formula; system; theory; remark; ⟨d(O–Al)⟩ over 3 Al neighbors of the defect O [angstrom]
wurtzite AlN; substitutional O on the N site paired with a vacancy on the Al sublattice (O_N–V_Al), defect charge 0, Cs point symmetry; PBEsol at r²SCAN's lattice; the ground state's spin is unsure; 1.825